r²SCAN gives Ti6ZnAs2 (space group P-62m) a lattice constant a of 6.884 Å, a lattice constant c of 3.518 Å, a density of 5.778 g/cm³ and a mean distance to the nearest neighbour of 2.592 Å.
evGW@r2SCAN predicts that Ca3N2 (space group P-3m1, trigonal) (-2.4% (10-10) biaxial strain) has a calculated band gap of 3.11 eV. Experiment gives unstrained Ca3N2 (α, anti-bixbyite, Ia-3) a band gap of 1.55 eV.
PET-MAD-S 1.6 (machine-learned potential) predicts that Na2CdF6 (space group Fm-3m) (remark: without LO-TO splitting) has a highest zone-center phonon of 510 cm-1.
r²SCAN predicts that BaCaIrAgN (space group Imma, orthorhombic) (-1% (001) biaxial strain) has a density of states within about 0.2 eV of the Fermi level of 0.408 states/eV per atom, an energy relative to the unstrained cell of 2.853 meV/atom and a mean in-plane stress, positive in tension of -2.091 GPa.
DFT-LDA predicts that Heusler ScCu2In (space group Fm-3m) (+2% biaxial strain in the (001) plane) has a density of states within about 0.2 eV of the Fermi level of 0.360 states/eV per atom, a mean Fermi velocity of 5.881 10⁵ m/s, an energy relative to the unstrained cell of 5.164 meV/atom and a mean in-plane stress, positive in tension of 2.574 GPa.
r²SCAN predicts that ZnGa2SiP4 (space group I-42m, tetragonal) has a volume of 19.6 Å³/atom.
r2SCAN+D3(BJ) predicts that TiTa2VC3 (space group R3m, rhombohedral) has a formation energy of -0.72 eV/atom.
HSE12s gives Mg4IrCuIn2 (space group P-6m2, hexagonal) a volume of 19.5 Å³/atom.